{"formula": "Si0.5Ge0.5(100) with Si-bonded OH and Ge-bonded H on each dimer, placed on alternate sides of the row", "case": "recoil ejection of Si(OH) from the surface, kick along the outward normal to the group Si(OH) as a whole, which has 2 Si-Ge and 1 Si-Si bonds to the surface and whose Si lies 2.13 Å below the highest atom, 1.22 nm² cell at 0 K", "xc": "DFT (r2SCAN)", "remark": "Bader's method divides the host's own bonds unreliably", "Bader partial charge on the recoil silicon atom before it is kicked [e]": 1.05, "average QTAIM charge of the Ge atoms directly bonded to it before the impulse [e]": 0.04, "average QTAIM charge of the Si atoms directly bonded to it before the impulse [e]": 0.04}